DFT results

CdHg4SSe4 [Imm2, #44]
functional: Stillinger-Weber (force field)
average volume per atom: 27.4 Å³ per atom